Calculated properties

crystal, space group, system, theory, result
BAs, R3m, Be on B's site, "r²SCAN, against HSE06's band edges", donor transition level below the conduction band minimum 1.85 eV
Al2H3F3, R32, Be on Al's site, "r²SCAN, against HSE06's band edges", donor transition level below the conduction band minimum 2.00 eV; height of the impurity acceptor level above the valence-band edge 3.51 eV; distance of the deepest charge transition level from the closer band edge 2.00 eV
Rb₂SiS₃, "C2/m, #12", P_S center, "r²SCAN+rVV10, against HSE06's band edges", donor transition level below the conduction band minimum 2.84 eV; height of the impurity acceptor level above the valence-band edge 1.82 eV; distance of the deepest charge transition level from the closer band edge 1.82 eV
La2O2Te, I4/mmm, Sr on La's site, "r²SCAN, against HSE06's band edges", donor transition level below the conduction band minimum 2.78 eV
ThO2, Fm-3m, Y on Th's site, "r²SCAN, against HSE06's band edges", donor transition level below the conduction band minimum 5.30 eV; acceptor CTL w.r.t. VBM 0.82 eV; distance of the deepest charge transition level from the closer band edge 0.82 eV
CsCdBr₃, "P6₃/mmc, #194", Se_Br center, "r²SCAN+rVV10, against HSE06's band edges", donor transition level below the conduction band minimum 2.81 eV; acceptor CTL w.r.t. VBM 1.71 eV; distance of the deepest charge transition level from the closer band edge 1.71 eV
Pb₄PtZr₃O₁₂, "R3c, #161", Tl_Pb center, "r²SCAN, against HSE06's band edges", donor transition level below the conduction band minimum 2.38 eV; acceptor CTL w.r.t. VBM 1.00 eV; distance of the deepest charge transition level from the closer band edge 1.00 eV
Ca₃SbAs, "Pnma, #62", Hᵢ center, "r²SCAN, against HSE06's band edges", donor transition level below the conduction band minimum 1.27 eV; acceptor level of interstitial hydrogen above the valence-band maximum 0.28 eV; distance of the deepest charge transition level from the closer band edge 0.28 eV
Mg2OsH6, Fm-3m, Li on Mg's site, "r²SCAN, against HSE06's band edges", donor transition level below the conduction band minimum 3.29 eV; EA − EV of the dopant 1.37 eV; distance of the deepest charge transition level from the closer band edge 1.37 eV
LaBiCl₆, "P6̄, #174", Ca_La center, "r²SCAN+rVV10, against HSE06's band edges", donor transition level below the conduction band minimum 4.30 eV; height of the impurity acceptor level above the valence-band edge 1.11 eV; distance of the deepest charge transition level from the closer band edge 1.11 eV
RbNbCl6, C2/c, Zr on Nb's site, "r²SCAN, against HSE06's band edges", donor transition level below the conduction band minimum 2.67 eV; acceptor CTL w.r.t. VBM 1.12 eV; distance of the deepest charge transition level from the closer band edge 1.12 eV
sulvanite-type Cu₃NbSe₄, -, Hᵢ center, "r²SCAN+rVV10, against HSE06's band edges", donor transition level below the conduction band minimum 1.17 eV; acceptor CTL w.r.t. VBM 1.36 eV; distance of the deepest charge transition level from the closer band edge 0.99 eV
BaMg₂Sb₂, "Pnma, #62", Hᵢ center, "r²SCAN, against HSE06's band edges", donor transition level below the conduction band minimum 0.83 eV; acceptor level of interstitial hydrogen above the valence-band maximum 0.47 eV; distance of the deepest charge transition level from the closer band edge 0.47 eV
Li₅SiN₃, "C2/m, #12", C_N center, "r²SCAN, against HSE06's band edges", donor transition level below the conduction band minimum 3.41 eV; height of the impurity acceptor level above the valence-band edge 1.58 eV; distance of the deepest charge transition level from the closer band edge 1.58 eV
KLaCdTe₃, "R3m, #160", Hᵢ center, "r²SCAN+rVV10, against HSE06's band edges", donor transition level below the conduction band minimum 1.25 eV; acceptor CTL w.r.t. VBM 0.86 eV; distance of the deepest charge transition level from the closer band edge 0.86 eV
SrSnS₂, "P2₁/c, #14", Hᵢ center, "r²SCAN+rVV10, against HSE06's band edges", donor transition level below the conduction band minimum 0.96 eV; acceptor level of interstitial hydrogen above the valence-band maximum 1.02 eV; distance of the deepest charge transition level from the closer band edge 0.96 eV